Mg3ZnO4 (space group P3m1)
functional: GW (G0W0 from PBE)
computed bandgap: 3.9 eV

manganese monosilicide (space group P6_3/mmc), initialized in the wurtzite phase
functional: DFT-LDA
net magnetization: 0.8 μ_B/atom
lab value: MnSi (phase not stated): saturation moment per atom 0.2 μB (helimagnet, moments aligned by field)

As2In5P2Sb (space group Imm2), (001) biaxial strain, ε = +1.5%
functional: DFT (PBE)
longest P bond length in the first coordination shell: 2.641 Å
out-of-plane strain normal to (001): -1.599 %

CoMnPd2 (space group Pmmm), using the MnCoNi2 cell parameters
functional: DFT (PBEsol)
N(E) within ~0.4 eV of EF: 1.054 states/eV per atom
highest spin moment of any atom: 2.667 μB

CdGeIn2O6 (space group P-6m2)
functional: MACE-MPA-0 (machine-learned potential)
elastic tensor component C44: 34.61 GPa
ν (Hill average): 0.348
speed of sound (longitudinal, polycrystalline): 4.381 km s⁻¹
speed of sound (shear waves, polycrystal): 2.115 km s⁻¹
Debye characteristic temperature from elastic data: 295.0 K

Pb3STe2 (space group I4/mmm), (001) biaxial strain, ε = -1.6%
functional: DFT-LDA
remark: doubtful: the gap is so narrow that the bands may be crossed or inverted
computed min. direct gap: 0.116 eV

Cd2TeS (space group P-4m2)
functional: Stillinger-Weber (force field)
atomic volume: 29 A^3/atom

Co2P2Sr (space group I4/mmm), -0.8% uniaxial deformation along [001]
functional: DFT-LDA
N(E) within ~0.2 eV of EF: 0.897 states/eV per atom
spin polarization near EF: 10.72 %
highest spin moment of any atom: 0.148 μB

cubic O3SrV (space group Pm-3m), ferromagnetic (111) sheets with alternating magnetization
functional: HSEsol
remark: doubtful: a missing or small moment may come from starting with too little spin, or none
net magnetization: 0.0 μ_B/atom

wurtzite magnesium telluride, (0001) biaxial strain, ε = -2.4%
functional: DFT (PBEsol)
static k value: 8
lab value: unstrained MgTe (β, wurtzite, P63mc): static permittivity 6.1

Br3Cl3Cs2Mo (space group R3m)
functional: PET-OMat-S (machine-learned potential)
remark: without LO-TO splitting
top zone-centre optical mode: 299 cm⁻¹

AlAuB7Ru3 (space group Pm)
functional: DFT (PBE)
N(E) within ~0.4 eV of EF: 0.274 states/eV per atom